Computed values

Crystal	Space group	Case	Theory	Remark	κph at 300 K along the most thermally conductive direction, from the BTE using a machine learning potential (MLP) [W m⁻¹ K⁻¹]	Phonon thermal conductivity κph in the direction where it is lowest, from the Boltzmann equation with an ML potential at 300 K [W m⁻¹ K⁻¹]	κL,max/κL,min at 300 K (MLIP, BTE)	Isotropic average of κl at 300 K in the absence of isotopic disorder (MLFF-based Boltzmann transport calculation) [W m⁻¹ K⁻¹]	Lattice thermal conductivity κa at 300 K (Boltzmann transport, ML potential) [W m⁻¹ K⁻¹]	κ_lat along the b axis at 300 K from the phonon Boltzmann equation with a machine-learned potential [W m⁻¹ K⁻¹]
CuCr2O4	I4_1/amd	temperature: 300, grain: 20	Boltzmann equation in PET-OMat, on a structure that the potential relaxed and DFT didn't	without scattering by spins	11.83	11.83	1.00	12.16	11.83	11.83